Simulation summary

| Formula | Space group | Case | Method | Remark | Result |
|---|---|---|---|---|---|
| (100)-oriented Ir3Cu4Al3 surface | P2/m, no. 10 | film 16.9 angstroms in thickness | DFT (PBEsol) | - | specific surface energy 2.04 J/m2 |
| BaCeI4 | C2/c, no. 15 | point defect La_Ba, 1 out of 4 | DFT (PBEsol) | - | total spin magnetic moment of the cell 5.711 μB; largest single-site spin moment (m_max) 1.093 μB; average DOS within approximately ±0.4 eV of the Fermi level 1.648 states/eV per atom; near-EF spin polarization 65.94 % |
| BeGePAs | I212121, no. 24 | point defect C_P, 1 out of 16 | DFT (PBEsol) | doubtful | substitutional energy 2.35 eV |
| HfZrMoIr | F-43m | (110) surface, 4.6 Å film | MACE-MPA-0 (machine-learned potential) | - | specific surface energy 2.02 J/m2 |
| ScNbO4 | I41/a, no. 88 | - | LAK | - | hole effective mass (harmonic mean over directions) 1.873 m₀ |
| (010)-oriented Rh2Pd13 surface | P-1, no. 2 | film 11.6 angstroms in thickness | hybrid DFT (HSE06) | - | average DOS within approximately ±0.2 eV of the Fermi level 0.576 states/eV per atom; near-EF spin polarization -66.57 %; largest single-site spin moment (m_max) 1.677 μB |
| BaN3Br | P21/m, no. 11 | - | DFT-LDA | doubtful: it includes the strain energy of another functional's geometry | formation enthalpy -1.12 eV per atom |
| Ti2NbMo5 | I4/mmm | neutral Mo-on-Nb antisite, 32-atom cell, from the pure elements | DFT (PBEsol) | - | formation energy -0.08 eV |
| ordered GeSe0.25Te0.75 | Cm, no. 8 | point defect Va_Te^{0} (site 2 of 2), 24-atom supercell | hybrid DFT (HSE06) | - | calculated width of the largest electronic gap close to EF 0.589 eV; calculated energy separation between the highest filled and lowest empty states 0.589 eV |
| MgLa2Zn3In4 | P-4m2 | neutral Zn-on-In antisite (site 1 of 3), 30-atom cell | r2SCAN+D3(BJ)-ATM | - | average DOS within approximately ±0.4 eV of the Fermi level 0.339 states/eV per atom |
| (010)-oriented CdZn4Se3Te2 surface | Imm2, no. 44 | film 8.4 angstroms in thickness | DFT (PBEsol) | - | ⟨dNN⟩ 2.475 angstrom; extent of the slab's atomic coordinates along the surface normal 7.278 angstrom; minimum nearest-neighbour distance 2.387 angstrom |
| Rh4As4TeSe3 | R3 | - | DFT (PBEsol) | - | hole effective mass (harmonic mean over directions) 0.327 m₀; Voigt–Reuss–Hill shear modulus 85.77 GPa; E_Hill 215.4 GPa; maximum zone-centre phonon frequency ω_max of the modelled cell 282.5 1/cm; mixing enthalpy with respect to P213 RhAsTe and P213 RhAsSe 18.56 meV atom⁻¹; ν (Hill average) 0.256 |
| MoReS4 | Pc, no. 7 | - | DFT (r2SCAN) | doubtful: it includes the strain energy of another functional's geometry | formation enthalpy -0.66 eV per atom |
| (10-10)-oriented LiTl2TiCl6 surface | P-3m1, no. 164 | film 11.9 angstroms in thickness | DFT (PBEsol) | - | work function φ 4.06 eV |
| (100)-oriented RbBa2TaO5 surface | Immm, no. 71 | film 4.0 angstroms in thickness | hybrid DFT (HSE06) | - | specific surface energy 0.38 J/m2 |
| (001)-oriented Pt4NiCu4 surface | I4/mmm, no. 139 | film 3.7 angstroms in thickness | DFT-LDA | doubtful: it includes the strain energy of another functional's geometry | specific surface energy 2.63 J/m2 |